{"formula": "RuIr5(110)", "sg": "P4/mmm", "case": "slab thickness = 5.7 Å", "xc": "mBEEF", "work function [eV]": 5.4}
{"formula": "YCu3P2", "sg": "P-3m1", "xc": "r2SCAN", "volume [Å³ per atom]": 15}
{"formula": "IrCo", "sg": "R3m", "xc": "LDA", "remark": "not the ground state", "density of states within about 0.4 eV of the Fermi level [states/eV per atom]": 1.376, "spin polarisation near the Fermi level [%]": -15.28, "largest spin moment on one atom [μB]": 1.561}
{"formula": "La2AgCu(110)", "sg": "P4/mmm", "case": "slab thickness = 13.1 Å", "xc": "HSE06", "calculated band gap [eV]": 0.0}
{"formula": "Sc4ZrN4(001)", "sg": "I4/m", "case": "slab thickness = 8.9 Å", "xc": "HISS", "remark": "doubtful: it includes the strain energy of another functional's geometry", "surface energy [J/m²]": 1.4}
{"formula": "Hf5Zn", "sg": "Cmmm", "xc": "PET-OMat-S (machine-learned potential)", "energy of formation [eV per atom]": 0.0}
{"formula": "RaI4(100)", "sg": "P-1", "case": "slab thickness = 11.6 Å", "xc": "PBEsol", "calculated band gap [eV]": 1.7}
{"formula": "BaPdAg2In4", "sg": "R-3m", "case": "(10-10) surface, 4.0 Å film", "xc": "HSE06", "calculated band gap [eV]": 0.0}